Computed values

Crystal & Symmetry & Functional & Bulk modulus [GPa] \\
\hline
ScTi3Sb2P2 & P3m1 & DFT-PBEsol & 114 \\
NbRhNi2 intermetallic & P4/mmm & DFT-PBEsol & 248 \\
lanthanum gold copper germanide (La2AuCuGe2) & P3m1 & PET-OMAD-S (machine-learned potential) & 82 \\
sodium lithium tin bromide (NaLiSn2Br6) & R3 & PET-OMat-S (machine-learned potential) & 9 \\
Pt2Mg2Sr2Si3Ge & C2 & DFT-PBEsol & 86 \\
silver copper vanadium telluride (Ag2CuVTe4) & P-42m & HISS & 20 \\
beryllium tin lead antimonide (Be2SnPbSb4) & I-4 & PET-OMAD-S (machine-learned potential) & 49 \\
hafnium palladium telluride (HfPdTe4) & P-3m1 & DFT-PBEsol & 40 \\